First-principles data

Crystal	Case	Theory	Remark	Adsorbate–surface O–Pt bond length [Å]	Vertical position with respect to the top non-H surface atom prior to adsorption [Å]
bare Pt(111)	O atom (bonded to 3 Pt of the surface) of the adsorbed product of the step MoO2Cl2 → MoOCl2* + O*, coverage 0.94 per nm²	r²SCAN+rVV10	the program warned about the relaxation's electronic state; the product may have lower forms	2.03	1.1